Compound, System, Theory, Mean W–O bond distance [Å], Mean W–N bond distance [Å], Shortest intermolecular d(C···H) [Å], Shortest intermolecular d(N···H) [Å], Minimum intermolecular H–H distance [Å]
solid W(C11H19N2)2(NtBu)O (C11H19N2 has SMILES CC(C)(C)c1cc(C(C)(C)C)[n-]n1), "molecular crystal, space group P-1, 2 formula units per primitive cell, hypothetical packing copied from the Mo analogue", rev-vdW-DF2, 1.747, 2.112, 2.64, 2.55, 2.16